DFT results

perovskite SrZrO3 with 2 substitutional La_Sr and 1 V_Sr in 8 formula units, lowest arrangement found, stress-free, space group Pm by DD-PBE0 on r2SCAN+rVV10 geometries (remark: not checked against measurements) → calculated bandgap energy 5.79 eV
As_Ga substitutional defect near the HfO2/GaAs(110) interface, 7.1 Å into the GaAs from interface 2, the lower (110) face of GaAs against HfO2, at a site bonded to 4 As by hybrid DFT (HSE06) (remark: one site in one model; one charge is only metastable; this method missed its lab check; includes rebonding) → vertical trap level above E_V of GaAs, charge state -1 → 0 1.13 eV, reorganisation energy released in charge state 0 after vertical charge transition from -1 0.43 eV, total mass-weighted displacement, 0/-1 10.2 amu^½ Å
reaction HfI4* + SiI3* → HfI3* + SiI4* on HfSi(210) with Si termination (axis convention b < c < a) by harmonic transition-state theory on RPBE//rev-vdW-DF2 (remark: an adsorbate has partly split; a pose with a barely broken bond is lower; close to its periodic image, so may depend on the cell's size; the barrier may be too low, as DFT didn't follow the whole path; a much lower path may exist) → log₁₀(k_−1/s⁻¹), reverse step, per site with θ = 1 for each reacting adsorbate, T = 300 °C 7.6
La2Si2O7 glass, reaction La-O + HBr → La-Br + H-O of one molecule with one La-O bond, at one 2.52 Å bond picked as typical, with the attacked La bonded to 8 O, and the leaving O to 1 Si and 3 La at angles of 96°, 113° and 125° to the bond by rev-vdW-DF2 on r2SCAN+rVV10 geometries (remark: the same calculation in r2SCAN+rVV10 missed its lab check on reaction energies; a learned potential made the glass; other bonds change too; the search is unsure in glasses with a metal; the molecule falls apart with no barrier; the attacked bond doesn't fully break) → overall reaction energy from the free gas molecule and guest-free glass to the product (negative if downhill) 0.82 eV